Pb2CdO2BrCl (space group P-1) / r²SCAN+rVV10 / mean electron mass 0.46 electron masses
Al4P3As (space group P3m1) / DFT-r2SCAN / mean electron mass 0.33 electron masses
Ba2AsH (space group P4/nmm) / DFT-PBEsol / mean electron mass 0.22 electron masses
ordered Mg0.4Cd0.2Zn0.4Te (space group I-4m2) / AM05 / mean electron mass 0.12 electron masses
Rb2SrZn2Se2S2 (space group Cm) / DFT-r2SCAN / mean electron mass 0.28 electron masses
B1 BaO / MVS / mean electron mass 0.51 electron masses [lab value: BaO (phase not stated): electron mass = 0.59 m_e (600 K, Hall mobility)]
KAlS2 (space group C2/c) / SCAN / mean electron mass 0.35 electron masses
BaSrPd2Te2 (space group Pc) / MGGAC (remark: doubtful) / mean electron mass 0.85 electron masses
CoI3 (space group C2/m), 2D sheet, 2 ML / rVV10 (remark: doubtful) / mean electron mass 2.97 electron masses
1T-PtS2 / rVV10 / mean electron mass 0.27 electron masses
AuGaBrI3 (space group P1) / HSE06+D3(BJ) / mean electron mass 0.41 electron masses
BaSr3Rh2H10 (space group Pmm2) / DFT-PBEsol / mean electron mass 0.61 electron masses
Sn2SiSe2S2 (space group Cm) / DFT-PBEsol (remark: doubtful) / mean electron mass 0.37 electron masses
Cd2V2O7 (space group C2/m) / DFT-HSE06 / mean electron mass 1.38 electron masses
SbSe2 (space group C2/m) / r²SCAN+D3(BJ) / mean electron mass 0.24 electron masses
LiScI4 (space group C2/m) / LDA (VWN) (remark: doubtful) / mean electron mass 1.18 electron masses
MgCu2SiS4 (space group Pmn21) / DFT-r2SCAN / mean electron mass 0.27 electron masses
InSiTe3 (space group C2/m) / r²SCAN+D3(BJ)+SOC / mean electron mass 0.58 electron masses
ordered RbAlSe1.5S0.5 (space group P1) / DFT-r2SCAN / mean electron mass 0.29 electron masses
C8N4H24BrCl (space group P21) / DFT-r2SCAN / mean electron mass 1.13 electron masses
TiSn3S8 (space group P2/m), sheet, 1 layer / DFT (LDA) / mean electron mass 0.41 electron masses
Cd2Zn3S4Se (space group I-4m2) / AM05 / mean electron mass 0.14 electron masses
Hf3Zr2S2Se8 (space group Cm) / rVV10 (remark: doubtful) / mean electron mass 0.53 electron masses
WTe2 (space group P-6m2), 2D sheet, 1 layer thick / DFT-r2SCAN / mean electron mass 0.30 electron masses
V2CdCl6 (space group C2/m) / r²SCAN+rVV10 (remark: not the ground state) / mean electron mass 0.58 electron masses
MgMn2O8 (space group P-3m1), 2D sheet, 3 ML / LDA+U (remark: doubtful) / mean electron mass 3.63 electron masses
InGaAl3As5 (space group Cm) / DFT-r2SCAN / mean electron mass 0.10 electron masses
YHBrI (space group P63mc) / DFT (LDA) / mean electron mass 0.80 electron masses
In2S2Se (space group R-3m), 2D sheet, 2 ML / HSEsol (remark: doubtful: the cells may differ in a second way, such as a distortion that only some of them made, so their differences needn't come from the stated change) / mean electron mass 0.29 electron masses
ordered Hf1.5Zr0.5Pt2AlBi (space group C2) / DFT-PBEsol / mean electron mass 0.64 electron masses
ordered Ba0.75Sr1.25Bi2O5 (space group Pm) / DFT-PBEsol / mean electron mass 0.59 electron masses
ordered In0.5Ga0.5S0.5Se0.5 (space group Pmn21) / DFT-PBEsol / mean electron mass 0.24 electron masses